{"compound": "ScZrNi4B4C2", "space_group": "No. 123", "method": "r²SCAN", "density [g/cm³]": 6.04, "energy above competing phases [meV/atom]": 54, "cohesive energy [eV/atom]": 6.21, "states at Fermi level [per eV per atom]": 0.62}
{"compound": "BiAsO3", "space_group": "P21/c", "method": "r2SCAN+D4", "density [g/cm³]": 7.34, "energy above competing phases [meV/atom]": 7}
{"compound": "ordered In0.5Ga0.5As0.25P0.75", "space_group": "No. 5", "method": "r²SCAN", "density [g/cm³]": 4.75, "energy above competing phases [meV/atom]": 25, "cohesive energy [eV/atom]": 3.37}
{"compound": "Pt5Se4", "space_group": "No. 14", "method": "r²SCAN", "density [g/cm³]": 12.69, "energy above competing phases [meV/atom]": -39, "cohesive energy [eV/atom]": 4.65, "states at Fermi level [per eV per atom]": 0.31, "measured": "density = 12.98 g/cm³ (X-ray density, X-ray diffraction)"}
{"compound": "nickel(IV) oxide", "space_group": "No. 227", "method": "r2SCAN+U", "density [g/cm³]": 5.02, "energy above competing phases [meV/atom]": 150}
{"compound": "LuZrCo4", "space_group": "F-43m", "method": "PBEsol", "density [g/cm³]": 10.39, "energy above competing phases [meV/atom]": 5, "states at Fermi level [per eV per atom]": 1.04}
{"compound": "NaGeS", "space_group": "P-3m1", "method": "r2SCAN+rVV10", "density [g/cm³]": 2.91, "energy above competing phases [meV/atom]": 154, "cohesive energy [eV/atom]": 3.46, "states at Fermi level [per eV per atom]": 0.04}
{"compound": "Cu2ZnPtO4", "space_group": "No. 65", "method": "r2SCAN+U", "density [g/cm³]": 8.11, "energy above competing phases [meV/atom]": 36}
{"compound": "ZnAl2GeAs4", "space_group": "No. 121", "method": "r²SCAN", "density [g/cm³]": 4.49, "energy above competing phases [meV/atom]": 8, "cohesive energy [eV/atom]": 3.42}
{"compound": "magnesium silicofluoride", "space_group": "No. 148", "method": "r²SCAN", "density [g/cm³]": 3.08, "energy above competing phases [meV/atom]": -60, "cohesive energy [eV/atom]": 5.07}
{"compound": "TaW3B4", "space_group": "No. 44", "method": "r²SCAN", "density [g/cm³]": 15.27, "energy above competing phases [meV/atom]": 1, "cohesive energy [eV/atom]": 7.59, "states at Fermi level [per eV per atom]": 0.30}
{"compound": "RaPbDyTaO6", "space_group": "P21/c", "method": "r²SCAN", "density [g/cm³]": 9.42}
{"compound": "MnPd3", "space_group": "No. 139", "method": "r²SCAN", "density [g/cm³]": 10.39, "energy above competing phases [meV/atom]": 15, "cohesive energy [eV/atom]": 4.23, "states at Fermi level [per eV per atom]": 0.65}
{"compound": "Tb5YN4", "space_group": "No. 166", "method": "r²SCAN", "density [g/cm³]": 8.35, "energy above competing phases [meV/atom]": 25, "states at Fermi level [per eV per atom]": 0.20}
{"compound": "rock-salt zirconium mononitride", "space_group": "No. 225", "method": "r²SCAN", "density [g/cm³]": 7.25, "energy above competing phases [meV/atom]": 15, "states at Fermi level [per eV per atom]": 0.32, "measured": "density = 7.32 g/cm³ (cubic, 293 K)"}
{"compound": "Zr5O2S8", "space_group": "No. 12", "method": "r2SCAN+rVV10", "density [g/cm³]": 3.94, "cohesive energy [eV/atom]": 6.18}
{"compound": "GeRe2O6", "space_group": "No. 60", "method": "r²SCAN", "density [g/cm³]": 9.92, "energy above competing phases [meV/atom]": 67, "cohesive energy [eV/atom]": 5.64}
{"compound": "ordered Cd0.5Zn0.5Sb", "space_group": "No. 29", "method": "r²SCAN", "density [g/cm³]": 6.53, "cohesive energy [eV/atom]": 1.99}
{"compound": "3R-MoTe2", "space_group": "R3m", "method": "vdW-DF-cx", "density [g/cm³]": 7.83, "energy above competing phases [meV/atom]": 5, "measured": "MoTe2 (P63/mmc): density = 7.7 g/cm³"}
{"compound": "wurtzite gallium(III) arsenide", "space_group": "No. 186", "method": "r²SCAN", "density [g/cm³]": 5.27, "energy above competing phases [meV/atom]": 11, "cohesive energy [eV/atom]": 3.29, "measured": "GaAs (zincblende, F-43m): density = 5.316 g/cm³ (300 K), cohesive energy = 155 kcal/mol"}
{"compound": "SrCuAsH", "space_group": "No. 129", "method": "r2SCAN+rVV10", "density [g/cm³]": 5.44, "energy above competing phases [meV/atom]": 60, "cohesive energy [eV/atom]": 3.52, "states at Fermi level [per eV per atom]": 0.44}
{"compound": "antifluorite K2O", "space_group": "Fm-3m", "method": "r²SCAN", "density [g/cm³]": 2.43, "energy above competing phases [meV/atom]": -194, "cohesive energy [eV/atom]": 2.68, "measured": "density = 2.32 g/cm³ (CaF2 type), cohesive energy = 2.73 eV per atom (atomization enthalpy at 298 K, from measured heats, thermochemical cycle)"}
{"compound": "ScHf5C6", "space_group": "No. 123", "method": "r²SCAN", "density [g/cm³]": 11.16, "energy above competing phases [meV/atom]": 36, "cohesive energy [eV/atom]": 7.76, "states at Fermi level [per eV per atom]": 0.22}
{"compound": "FeCrO3", "space_group": "No. 161", "method": "r2SCAN+U", "density [g/cm³]": 5.22, "energy above competing phases [meV/atom]": 8, "measured": "FeCrO3 (R-3c): density = 5 g/cm³"}
{"compound": "ScZr4B4C3", "space_group": "No. 164", "method": "PBEsol", "density [g/cm³]": 5.94, "energy above competing phases [meV/atom]": 72, "states at Fermi level [per eV per atom]": 0.15}
{"compound": "BaZnSnBi", "space_group": "I4/mmm", "method": "r2SCAN+rVV10", "density [g/cm³]": 7.07, "energy above competing phases [meV/atom]": 125, "cohesive energy [eV/atom]": 2.97, "states at Fermi level [per eV per atom]": 0.32}
{"compound": "Mn2TiO6", "space_group": "No. 1", "method": "r²SCAN", "density [g/cm³]": 4.63, "energy above competing phases [meV/atom]": 31, "cohesive energy [eV/atom]": 5.55}
{"compound": "NbSi2AsP3", "space_group": "No. 160", "method": "r2SCAN+rVV10", "density [g/cm³]": 3.76, "energy above competing phases [meV/atom]": 71, "cohesive energy [eV/atom]": 4.66, "states at Fermi level [per eV per atom]": 0.28}
{"compound": "(NH4)3PbBiGe2Te4F4", "space_group": "No. 160", "method": "optB86b-vdW", "density [g/cm³]": 4.60, "energy above competing phases [meV/atom]": 32}
{"compound": "Fe2CoRh", "space_group": "No. 123", "method": "r²SCAN", "density [g/cm³]": 9.14, "energy above competing phases [meV/atom]": 11, "cohesive energy [eV/atom]": 5.09, "states at Fermi level [per eV per atom]": 0.65}
{"compound": "magnesium thioaluminate", "space_group": "No. 74", "method": "r²SCAN", "density [g/cm³]": 2.11, "energy above competing phases [meV/atom]": 36, "cohesive energy [eV/atom]": 4.32}
{"compound": "LiMg4InSi", "space_group": "No. 123", "method": "r²SCAN", "density [g/cm³]": 2.83, "energy above competing phases [meV/atom]": 44, "cohesive energy [eV/atom]": 2.38, "states at Fermi level [per eV per atom]": 0.20}